Simulation summary

hexagonal VSi2 in P6_222, random distribution of interstitial oxygen, c = 12.2/100 per lattice site, FM starting guess, static ions, averaged over current directions by LDA + Kubo-Greenwood on PBEsol geometries (remark: not checked against measurements; the true value may be far higher, owing to localization; the host has few or slow carriers, so it may be off severalfold; the interstitials may not be on their most stable site; another site could change it twofold or more) → spin-up residual resistivity (spin parallel to the initial moments) 610 μΩ cm, ρ0↓ (↓ = spin antiparallel to the starting moments) 610 μΩ cm
tetragonal Al3Ru2 in I4/mmm, ruthenium atoms randomly occupying aluminum lattice sites, 3.0 per 100 lattice sites, i.e. 5% of the Al sublattice, ferromagnetic initialization, static lattice, directionally averaged by PBEsol + Kubo-Greenwood (remark: over 15% unsure, as the sampled cells differ; relaxed without spin) → spin-up residual resistivity (spin parallel to the initial moments) 240 μΩ cm, ρ0↓ (↓ = spin antiparallel to the starting moments) 230 μΩ cm
tetragonal TiAl3 in I4/mmm, titanium atoms randomly occupying aluminum lattice sites, D022 (TiAl3-type), site fraction 12.0 per 100, equal to 16% of Al sites, ferromagnetic initial guess, no lattice vibrations, isotropic average by PBEsol + Kubo-Greenwood (remark: from only two cells; relaxed without spin) → spin-up residual resistivity (spin parallel to the initial moments) 350 μΩ cm, ρ0↓ (↓ = spin antiparallel to the starting moments) 350 μΩ cm
cubic AlRu in Pm-3m, randomly distributed Al vacancies, 2.8 per 100 lattice sites, i.e. 6% of the Al sublattice, ferromagnetic initialization, static lattice, directionally averaged by LDA + Kubo-Greenwood on PBEsol geometries (remark: relaxed without spin) → spin-up residual resistivity (spin parallel to the initial moments) 33 μΩ cm, ρ0↓ (↓ = spin antiparallel to the starting moments) 33 μΩ cm
orthorhombic TiSi in Pnma, randomly distributed Si vacancies, 6.2 per 100 lattice sites, i.e. 12% of the Si sublattice, ferromagnetic initialization, static lattice, directionally averaged by r²SCAN + Kubo-Greenwood on PBEsol geometries (remark: may be somewhat high, as the method gives the perfect crystal a resistivity too; the host has few or slow carriers, so it may be off severalfold; this functional tends to overestimate metals' moments; relaxed without spin) → spin-up residual resistivity (spin parallel to the initial moments) 290 μΩ cm, ρ0↓ (↓ = spin antiparallel to the starting moments) 340 μΩ cm